According to TPSS, MgNbCu2 (Fm-3m) (remark: doubtful: it includes the strain energy of another functional's geometry) has an enthalpy of formation of 0.1 eV/atom. At the SevenNet-l3i5 (machine-learned potential) level, TaV2S4Se2 (P3m1) (remark: doubtful: it includes the strain energy of another functional's geometry) shows an enthalpy of formation of -0.8 eV/atom. According to r²SCAN, MoFeGa (No. 107) (remark: doubtful) has an enthalpy of formation of 0.1 eV/atom. At the OFR2 level, NbAuGa (No. 187) shows an enthalpy of formation of -0.2 eV/atom. According to MACE-MPA-0 (machine-learned potential), Hf3Fe4Al (No. 166) has an enthalpy of formation of -0.3 eV/atom. At the vdW-DF-cx level, CoSnBr6 (No. 148) (remark: doubtful: it includes the strain energy of another functional's geometry) shows an enthalpy of formation of -0.7 eV/atom. According to vdW-DF3-opt1, HfSi5CGe5 (No. 156) (remark: doubtful: it includes the strain energy of another functional's geometry) has an enthalpy of formation of 0.3 eV/atom. According to LDA, Ge3Sc2Se2Te4 (R3m) (remark: doubtful: it includes the strain energy of another functional's geometry) has an enthalpy of formation of -0.6 eV/atom.